## Si(001)/SiO2/HfO2 structure with lanthanum incorporated in the gate dielectric, Si atom (bonded to 3 Si at 2.33 to 2.40 Å; 0.0 Å from the defect's centre; 0.7 Å into the Si from the Si/SiO2 interface at the channel's lower face) at a Si dangling bond (backed by three Si) (charge 0; spin moment 1 μB; 0.7 Å into the Si from the Si/SiO2 interface at the channel's lower face) in a stack
HSE06 hybrid DFT results
remark: one small model of the interface
ground-state IAO charge of Si: -0.05 e

## isolated slab with 6 metal-atom layers built from bulk P42/nmc ZrO2 in the (110) orientation, 4 adsorbed H2O per face per 26 Å² surface unit cell, indices based on a 3.6 × 3.6 × 5.2 Å unit cell
LDA on r²SCAN+rVV10 geometries results
remark: the same calculation in r2SCAN+rVV10 missed its lab check
surface energy per unit area (mean of both faces, relative to the crystal and free H2O at 0 K): -1.84 J/m²
ΔE per adsorbed H2O with respect to the clean film (negative when adsorption is favored): -1.650 eV

## an isolated pair of neutral Y and Cd atoms, lowest electronic state found, relative to the separate atoms
scalar-relativistic ωB97M-V results
remark: not checked against measurements
interaction potential at an internuclear distance of 0.7 Å: 939.0 eV
interaction potential at an internuclear distance of 0.8 Å: 563.1 eV
interaction potential at an internuclear distance of 0.9 Å: 342.0 eV
interaction potential at an internuclear distance of 1 Å: 214.9 eV
interaction potential at an internuclear distance of 1.1 Å: 139.5 eV
interaction potential at an internuclear distance of 1.2 Å: 92.88 eV

## AlAs, arsenic monovacancy (V_As), q = +3, without phonon-carrier scattering
PBEsol (partly with r²SCAN force constants) + T-matrix and Boltzmann transport results
remark: the same calculation in r2SCAN missed its lab check on dopants that give free carriers; the defect's scattering is probably a little low; a lower structure may have been missed; this charge state may not be the stable one
phonon thermal conductivity at 300 K and a defect density of 1 × 10¹⁷ cm⁻³: 70.1 W/m-K
phononic thermal conductivity at 300 K with 1 × 10¹⁸ defects per cubic centimeter: 66.7 W/m-K
300 K lattice thermal conductivity at a defect density of 1E19 cm-3: 47.4 W/m-K
lattice heat conductivity for 1 × 10²⁰ defects per cubic centimetre at 300 K: 18.4 W/m-K
κph (T = 300 K, n_def = 1 × 10²¹ cm⁻³): 5.68 W/m-K

## perovskite SrTiO3 with 1 In_Ti and 1 Ta_Ti substitutions in 4 formula units, lowest-energy configuration found, zero stress, space group P1
r²SCAN+rVV10 results
remark: not checked against measurements
relative contribution of O orbitals to the VB edge: 0.98
Ti contribution to the conduction band minimum: 0.90
O contribution to the conduction band minimum: 0.08

## the reaction Si3H8* → SiH3SiHSiH3* + H* on Ru/Si-terminated CsCl-type RuSi(110) precovered with 1.2 dmbd per nm², 1.7 nm² cell, dmbd: 2,3-dimethylbutadiene
harmonic transition-state theory on rev-vdW-DF2 results
remark: this method missed its lab check on clean surfaces' barriers; a bond is so stretched that an adsorbate may be little more than its pieces; an adsorbed state may be short-lived; the surface itself rearranges
log10 kb (s⁻¹ per site, unit coverages) at 300 °C: 9.5

## ring-C6 adsorbed on Al/Co-terminated CoAl(110), ring-C6: a ring of bare carbon atoms
RPBE//rev-vdW-DF2 results
remark: the same calculation in rev-vdW-DF2 missed its lab check
energy of formation from CH4(g) and H2(g): 13.46 eV

## amorphous In-Ga-Zn oxide (In:Ga:Zn = 5:1:3), O atom (bonded to 3 In and 1 Zn; 3.52 Å from the defect) at interstitial H (charge +1; as a hydroxyl; nearest metals In at 2.5 Å, In at 2.5 Å, In at 3.0 Å, In at 3.0 Å and In at 3.0 Å)
r2SCAN meta-GGA results
remark: not checked against measurements; a learned potential made the glass; without the cell's charged background, about 0.2 eV higher per unit of positive charge; with the core hole its sign may differ
initial-state O 1s core-level shift (CLS) from the mean O binding energy in the defect-free film: -0.13 eV
initial-state O 1s core-level shift (CLS) from the same atom's binding energy in the pristine structure: 0.00 eV

## a-Ga-Zn-O (Ga:Zn = 1:5) containing an H_i defect, structure 6, 150 atoms per cell
HISS results
remark: a learned potential made the glass; not checked against measurements; corrected for the glass's own relaxation
E_CBM − ε(+1/-1) for the lowest-energy site at each q (hydride only at q = -1): -0.56 eV
energy separation EC − ET for the +1/-1 transition between the lowest-energy sites of the two charge states: -0.56 eV

## adsorbed Ti cluster of size n = 3 on Ta(110), most stable cluster geometry obtained, surface reaction not included
GGA-PBEsol results
remark: the same calculation in r2SCAN+rVV10 missed its lab check
energy per atom to break the cluster up completely into isolated adatoms on the surface: 0.35 eV
adatom detachment energy (one atom, final state an isolated adatom): 0.66 eV
E_f/atom, referenced to the bulk metal: 0.14 eV
per-atom atomisation energy of the adsorbed cluster into gas-phase atoms, leaving the clean slab: 5.68 eV

## ordered Hf0.5Zr0.5O2 (No. 2), arsenic at the oxygen position, ordered alloy, Wyckoff 2i, site environment 1 Hf + 2 Zr + 1 O, d_avg = 2.20 Å
r²SCAN with HSE06 band edges results
remark: an unsure finite-size correction; the host's gap may be too narrow; this method missed its lab check
(3+/5+) thermodynamic transition level above the valence band edge: 1.82 eV
(3+/5+) thermodynamic transition level below the conduction band edge: 3.55 eV

## amorphous indium gallium zinc oxide with an atomic ratio of In:Ga:Zn = 2:1:1, In atom (bonded to 6 O; 3.39 Å from the defect) at interstitial H (charge -1; as H on metal; nearest metals In at 1.8 Å, In at 1.9 Å, Ga at 2.8 Å, In at 3.4 Å and Ga at 3.5 Å)
r2SCAN meta-GGA results
remark: such values missed their lab check, which had only other elements; a learned potential made the glass; usually not the lowest form at this charge
C_Q (e²qQ/h) of ¹¹⁵In: 220 MHz
EFG asymmetry parameter η: 0.58

## β-Si3N4(0001) with 6.0 NH2 and 6.0 NH per nm², intact adsorbed TaCl5, coverage 0.67 per nm²
r²SCAN on r²SCAN+rVV10 geometries results
remark: a bond of the surface opens
change in the vacuum energy level from the adsorbate-free to the adsorbate-covered surface: 2.13 eV

## bare Cu(100), ordered monolayer of the phosphonic acid C12H11O3P (R-PO(OH)2 → RPO3H* + ½ H2, R = biphenyl-4-yl), 3.94 molecules per nm², 2 per cell
optB88-vdW on rev-vdW-DF2 geometries results
remark: not checked against measurements
ΔE_rxn per molecule (vs uncoated surface + gas, negative if favourable): -2.77 eV

## electron-capture-induced dissociation of vapor-phase B(SiH3) into SiH3 and B⁻
r²SCAN-D4//ωB97X-D3(BJ) results
remark: not checked against measurements; a structure keeps a stray imaginary mode
Eth (thermochemical, 0 K): 1.93 eV

## α-quartz SiO2 (No. 154), carbon at the oxygen position, spin-polarized, total moment 1 μB at charge state +1 and 2 μB at charge state 0, not the lowest-energy structure but a metastable one at charge state +1
r2SCAN meta-GGA results
remark: one charge is never the lowest (negative U); such values missed their lab check
effective phonon energy ħΩ in charge state +1, along the +1/0 configuration coordinate: 32 meV
ΔE_rel at q = 0, initial geometry q = +1: 1.12 eV
Huang–Rhys factor S for relaxation in charge state 0 from the geometry of charge state +1: 23
effective phonon energy ħΩ in charge state 0, along the +1/0 configuration coordinate: 38 meV
emission FWHM at 0 K for electron capture in charge state +1: 0.64 eV

## adsorbed Au cluster of size n = 4 on Co(0001), lowest in energy among the heaped or upright isomers
RPBE results
d_min(Au-Au) in the cluster: 2.75 Å
nearest-neighbour distance to surface Co: 2.54 Å
overall charge state of the cluster from Bader charge analysis: -0.92 e
Hirshfeld-partitioned net spin moment on the supported cluster: 0.2 μB
metal–support adhesion energy of the whole cluster, with the free cluster held in its adsorbed shape (positive if bound): 5.97 eV

## diffusion of the Si self-interstitial in bulk C54 TiSi2
rev-vdW-DF2 results
remark: the same calculation in r2SCAN missed its lab check
migration barrier Em: 0.08 eV

## isolated neutral Br–Sb atom pair, lowest-lying state found, taken as positive with the positive pole at Sb
scalar-relativistic r²SCAN results
dipole moment at a separation of 1.3 Å: -2.60 D
dipole moment at a separation of 1.4 Å: -2.59 D
dipole moment at a separation of 1.5 Å: -2.47 D
dipole moment at a separation of 1.6 Å: -2.26 D
dipole moment at a separation of 1.8 Å: -1.61 D
dipole moment at a separation of 2 Å: -0.75 D

## F on Se's site in free-standing monolayer PdSe2 (pentagonal)
r²SCAN+rVV10 results
remark: the carrier is lower when delocalised; such values missed their lab check
(0/1+) thermodynamic transition level above the valence band edge: -0.51 eV
(0/1+) thermodynamic transition level below the conduction band edge: 2.12 eV
(+1/0) transition level referenced to vacuum: -6.12 eV

## sinoite (Si2N2O), tin at the silicon position, -1 charge state, S = 1/2, symmetry close to C1
r²SCAN on HSE06 geometries results
remark: this charge is never the stable one
spin population summed over all N atoms: 0.30 electrons
spin population summed over all O atoms: 0.23 electrons
spin population summed over all Si atoms: 0.03 electrons
spin population summed over all Sn atoms: 0.43 electrons

## a 5-atom Co cluster on Si(111), with one CH3 on each top Si atom, lowest heaped or upright form
r²SCAN+rVV10 results
remark: may include a change of the surface itself; an atom lies within the surface
d_min(Co-Co) in the cluster: 2.29 Å
nearest-neighbour distance to surface H: 1.81 Å
overall charge state of the cluster from Bader charge analysis: -0.66 e
Hirshfeld-partitioned net spin moment on the supported cluster: 6.1 μB
metal–support adhesion energy of the whole cluster, with the free cluster held in its adsorbed shape (positive if bound): 5.80 eV

## the fifth transition state in the aqueous cleavage of the Si-N bond of Si(NH2)2(OH)-NHSiH3 (a cluster model of silicon nitride) by water, 3 further explicit waters, in pure water, associative path; at this point: Si-N breaks
ωB97M-V/SMD//B3LYP-D4 results
Wiberg bond order between the central Si and the leaving N: 0.22
q_IAO(central Si): 1.77 e
intrinsic atomic orbital (IAO) charge of the departing nitrogen: -0.96 e

## Ga-substitutional Mg in freestanding ML GaS
r²SCAN+rVV10 + spin-orbit coupling results
remark: such values missed their lab check
(0/1+) thermodynamic transition level above the valence band edge: 0.36 eV
(0/1+) thermodynamic transition level below the conduction band edge: 2.45 eV
(+1/0) transition level referenced to vacuum: -6.13 eV
(1-/0) thermodynamic transition level above the valence band edge: 1.11 eV
(1-/0) thermodynamic transition level below the conduction band edge: 1.69 eV
(0/-1) transition level referenced to vacuum: -5.38 eV

## H interstitial in a Mo(110)/monoclinic HfO2(010)/Mo(110) stack, 3.2 Å into the electrode, measured from interface 1, 9.4×10¹³/cm²
r2SCAN meta-GGA results
remark: one site in one model; only its sign was checked against measurements
change in n-type Schottky barrier height, ΔSBH_n (positive with rising EWF): -0.03 eV

## an isolated pair of neutral La and Hf atoms, lowest electronic state found, head-on collision, by centre-of-mass energy
scalar-relativistic CCSD(T) results
remark: not checked against measurements; lacks spin-orbit coupling, which matters here
internuclear separation at closest approach for E = 1 eV: 2.044 Å
internuclear separation at closest approach for E = 3 eV: 1.955 Å
internuclear separation at closest approach for E = 10 eV: 1.774 Å
internuclear separation at closest approach for E = 30 eV: 1.545 Å
internuclear separation at closest approach for E = 100 eV: 1.259 Å
internuclear separation at closest approach for E = 300 eV: 1.003 Å

## a-In-Ga-Zn-O (In:Ga:Zn = 2:3:1) containing an H_i defect, site mean
HISS + transition-state theory with r²SCAN prefactors results
remark: a learned potential made the glass; not checked against measurements
log10 proton-transfer rate constant (s⁻¹) at 100 °C, O–H···O → O···H–O, lowest-barrier hop, q = +1: 4.7
log10 proton-transfer rate constant (s⁻¹) at 250 °C, O–H···O → O···H–O, lowest-barrier hop, q = +1: 7.0
log10 proton-transfer rate constant (s⁻¹) at 400 °C, O–H···O → O···H–O, lowest-barrier hop, q = +1: 8.3

## amorphous In-Ga-O with In:Ga = 3:1, O atom (bonded to 3 In and 1 Ga at 1.87 to 2.26 Å), defect-free, melt-quenched sample 4
r2SCAN meta-GGA results
remark: such values missed their lab check; a learned potential made the glass
C_Q(¹⁷O): -2.02 MHz
EFG asymmetry parameter η: 0.66

## hydroxylated rutile SnO2(110), with 4.7 terminal OH and 4.7 bridging OH per nm², after adsorbing 3.1 HF per nm², reaction HF(g) → HF(surface, split or whole), A = 1.29 nm² per surface cell
HSE06//r²SCAN+rVV10 results
remark: not checked against measurements; sensitive to the slab's thickness
ΔEr averaged over coverage from 0 to this value: -0.93 eV
average ΔE of reaction over the coverage range from 1.6 per nm² to the present coverage: -0.98 eV

## SiH2Cl2 adsorbed on a bare AlN(10-10) slab, adsorbed as the whole molecule, 1.08 per square nanometre
HSE06-D3//r²SCAN+rVV10 results
remark: not checked against measurements; at best metastable, as a reacted form is lower in r2SCAN+rVV10
adsorption energy, defined as E(adsorbate/surface) − E(surface) − E(free adsorbate): -1.10 eV

## atomic H on adsorbate-free rutile GeO2(110), coverage of 0.93 × 10¹⁴ cm⁻²
r²SCAN+rVV10 results
remark: a self-trapped state could be lower; the gap nearly closes, so it's sensitive to the cell and method
Ec^nl contribution to E_ads: -0.04 eV
change in vibrational zero-point energy (ZPE) due to adsorption: 0.31 eV
highest harmonic wavenumber of the adsorbate: 3688 cm-1

## gas-phase ion-pair formation e⁻ + GaH(NMe2) → Ga(NMe2)⁺ + H⁻ + e⁻
CCSD(T)//ωB97X-D3(BJ) results
remark: not checked against measurements
Eth (thermochemical, 0 K): 8.11 eV